rev-vdW-DF2 gives single Fe atom on freestanding pristine monolayer NbS₂ in the 1H phase (adsorbed state, relaxed) a Bader charge of Fe of 0.68 e, a Hirshfeld moment on Fe of 2.81 μB, a total magnetisation of 4.82 μB, a shortest Fe–S distance d_min of 2.15 Å and a shortest Fe–Nb distance d_min of 2.84 Å.
r²SCAN predicts that Fe on Al's site in TiAl3 in I4/mmm (the lowest of the inequivalent sites) has a Bader charge on Fe of -0.55 e, an atomic magnetic moment of iron of 2.95 μB, a relaxation volume ΔV_rel of -1.8 Å^3, a closest Fe-Ti contact of 2.73 Å and a closest Fe-Al contact of 2.83 Å.
GGA-PBEsol predicts that brittle cleavage along a (0001) sheet of Fe solutes occupying Co lattice sites in Co in No. 194 (4.78 Fe atoms/nm² (1 per 4 primitive in-plane cells), charge-neutral supercell, cleavage plane between atomic layers 1.98 Å apart, Fe in the crystal prior to cleavage) has a Bader charge on Fe of 0.22 e, a closest Fe-Co contact of 2.46 Å, an atomic magnetic moment of iron of 2.44 μB and a length increase ΔL perpendicular to the sheet of 0.04 Å.
r2SCAN+rVV10 predicts that one Fe atom on free-standing monolayer 1H-MoS₂ with O substituting both S atoms of one column (adsorbed state, relaxed) has a Bader charge of Fe of 0.85 e, a Hirshfeld moment on Fe of 2.71 μB, a total magnetisation of 2 μB, a shortest Fe–O distance d_min of 2.00 Å, a shortest Fe–S distance d_min of 2.15 Å and a shortest Fe–Mo distance d_min of 2.52 Å.
r²SCAN gives Fe interstitial at the (111) ISF in Si in No. 227 (charge state 0) a QTAIM charge of Fe at the energetically most favorable site in the fault of -0.07 e, a nearest-neighbour distance of Fe at the lowest-energy site in the fault of 2.196 Å, a Bader charge of Fe far from the fault of 0.23 e, a nearest-neighbor distance of Fe far from the fault of 2.39 Å and a relaxation volume far from the fault of 0.3 Å^3.
r²SCAN predicts that iron on an aluminum site at an antiphase domain boundary lying on (111) in intermetallic Al₃Sc in No. 221 (one half-crystal displaced by 1/2[11̄0] relative to the other) has a Bader charge on Fe at the site closest to the fault plane of -0.78 e, a dNN(Fe), site closest to fault plane of 2.768 Å, a Bader charge of Fe far from the fault of -0.70 e, a nearest-neighbor distance of Fe far from the fault of 2.8 Å and a relaxation volume far from the fault of -2.9 Å^3.
r2SCAN+rVV10 predicts that 1T-PtSe₂ monolayer, free-standing, with adjacent upper-face and lower-face Se vacancies at minimum separation and one Fe atom (adsorbed state, relaxed) has a Bader charge of Fe of 0.79 e, a Hirshfeld moment on Fe of 3.43 μB, a total magnetisation of 4 μB and a shortest Fe–Pt distance d_min of 2.40 Å.
r²SCAN predicts that Fe migration by the interstitial mechanism in NiSi in Pnma (axes b < a < c) has a q_Bader(Fe) at the transition state of -0.28 e, a Fe magnetic moment at the saddle point of 1.83 μB, a transition-state relaxation volume of 17.4 Å^3, a shortest Fe-Si interatomic distance at the saddle point of 2.11 Å and a shortest Fe-Ni interatomic distance at the saddle point of 2.47 Å.
r²SCAN gives Fe substituting for Zn at the (111) coherent twin boundary in zinc selenide (ZnSe) in No. 216 (rotation twin, q = +1) a Bader charge on Fe at the site closest to the fault plane of 1.12 e, a dNN(Fe), site closest to fault plane of 2.415 Å, a Bader charge of Fe far from the fault of 1.12 e and a nearest-neighbor distance of Fe far from the fault of 2.417 Å.